{"formula": "HfTaN3", "sg": "Pnma", "xc": "r2SCAN meta-GGA", "negative of the reaction energy with solid Cu [eV per Cu atom]": 0.00, "relative mass increase Δm/m_0 for the first Cu uptake step [%]": 0.0}
{"formula": "monoclinic LaTaN3", "sg": "P21/c", "xc": "r2SCAN meta-GGA", "negative of the reaction energy with solid Cu [eV per Cu atom]": 0.00, "relative mass increase Δm/m_0 for the first Cu uptake step [%]": 0.0}
{"formula": "orthorhombic ScTi4N5", "sg": "Immm", "xc": "r2SCAN meta-GGA", "negative of the reaction energy with solid Cu [eV per Cu atom]": 0.00, "relative mass increase Δm/m_0 for the first Cu uptake step [%]": 0.0}
{"formula": "rhombohedral YZrN2", "sg": "R-3m", "xc": "r2SCAN meta-GGA", "negative of the reaction energy with solid Cu [eV per Cu atom]": 0.00, "relative mass increase Δm/m_0 for the first Cu uptake step [%]": 0.0}
{"formula": "Ti3TaC4", "sg": "Pm-3m", "xc": "r2SCAN meta-GGA", "negative of the reaction energy with solid Cu [eV per Cu atom]": 0.00, "relative mass increase Δm/m_0 for the first Cu uptake step [%]": 0.0}
{"formula": "cubic Zr3NbC4", "sg": "Pm-3m", "xc": "r2SCAN meta-GGA", "negative of the reaction energy with solid Cu [eV per Cu atom]": 0.00, "relative mass increase Δm/m_0 for the first Cu uptake step [%]": 0.0}